Calculated properties

* SnSi2Ge3 [P3m1], neutral Si-on-Ge antisite (next to 4 Si), 24-atom cell, from the pure elements: vdW-DF-C09 (remark: doubtful: it includes the strain energy of another functional's geometry) formation energy 0.01 eV
* VZr [Pm-3m], point defect Vac(Zr)[0], Zr-rich environment, 32 atoms per supercell: DFT-PBEsol formation energy 3.25 eV
* C4MoSi3 [P3m1]: rev-vdW-DF2 density of states within about 0.2 eV of the Fermi level 0.170 states/eV per atom
* ordered Sn0.375Si0.625 [R3m], point defect V(Si)[0] (site 2 of 5), Si-rich environment, 32 atoms per supercell: PET-OMat-S (machine-learned potential) formation energy 1.74 eV
* Cu2TlTe2 [I4/mmm], (101) surface, 7.8 Å film: DFT-r2SCAN (remark: doubtful: it includes the strain energy of another functional's geometry) surface energy 0.25 J/m²
* ordered In0.3Ga0.5Al0.2As [Pm]: PET-OMat-S (machine-learned potential) bulk modulus 56 GPa
* HfSnS4 [P-3m1], neutral S-on-Sn antisite, 24-atom cell: DFT-PBE calculated widest gap near the Fermi level 1.102 eV, calculated gap between filled and empty levels 1.102 eV
* C4Nb3Zr [R-3m], point defect B(i)[0], supercell size: 32 atoms, reference: pure elements: DFT-PBEsol (remark: doubtful: it includes the strain energy of another functional's geometry) formation energy 3.05 eV
* HfS2, point defect V(S)[0] in a sheet, 36 atoms/cell: DFT-HSE06 calculated widest gap near the Fermi level 1.979 eV, calculated gap between filled and empty levels 0.156 eV, largest spin moment on one atom 0.000 μB
* HfSiO4 [I-4m2]: DFT-PBEsol mean electron effective mass 1.65 electron masses
* ordered Sn0.75Ge0.25O2 [Cmmm], point defect Ge(Sn)[0] (site 1 of 2), supercell size: 48 atoms, reference: pure elements: MACE-MPA-0 (machine-learned potential) formation energy 0.52 eV
* In2SbI [P63mc], sheet, 1 layer: HSE06@PBE calculated smallest direct gap 1.433 eV